Calculated properties

When a C atom (in C6H16N, which has no bond to the surface; bonded to 2 H, N and C; one of 3 alike) of reacted NEt3 (turned into C6H16N (with H from the slab, with no bond to the surface)) on Ru(0001) slab with H adatoms in threefold fcc sites at full monolayer coverage (surface coverage 0.99 nm⁻²) is calculated with r2SCAN ΔSCF on r2SCAN+rVV10 geometries (remark: not checked against measurements; other products may be lower), the initial-state part of the C 1s shift (relative to C bonded to 2 H, N and C in gaseous NEt3, after adding the adsorbate-free surface's work function) is 3.19 eV.
When a Cl-for-O substitution neighboring a C-for-Al substitution in alpha-Al<sub>2</sub>O<sub>3</sub> [R-3c, No. 167] (charge +2, atom: C with 3 O at 1.29 to 1.30 Å, part of the defect) is calculated with r2SCAN ΔSCF (remark: such values missed their lab check), the initial-state C 1s binding-energy shift with respect to the C_Al defect with charge +1 is 0.12 eV.
We ran r2SCAN ΔSCF on r2SCAN+rVV10 geometries on a C atom (in C8H10O2Ru; bonded to 3 H and C; 5.6 Å above the adsorbate-free surface's top heavy atom) of the adsorbed product of the step Ru(dmbd)(CO)3 → Ru(dmbd)(CO)2* + CO* (dmbd = 2,3-dimethylbutadiene) on clean (100) surface of TiN (surface coverage 0.86 nm⁻²) (remark: not checked against measurements; the product may have lower forms) and found that its initial-state part of the C 1s shift (relative to C bonded to 3 H and C in gaseous Ru(dmbd)(CO)3, after adding the adsorbate-free surface's work function) is -1.37 eV.
When a C atom (bonded to 3 H and C) of intact adsorbed BuNH2 on Mo(110) surface with a 1/2 ML (2×1) oxygen overlayer in threefold sites (surface coverage 0.89 nm⁻²) is calculated with r2SCAN ΔSCF on r2SCAN+rVV10 geometries (remark: not checked against measurements), the initial-state part of the C 1s shift (relative to C bonded to 3 H and C in gaseous BuNH2, after adding the adsorbate-free surface's work function) is 0.94 eV.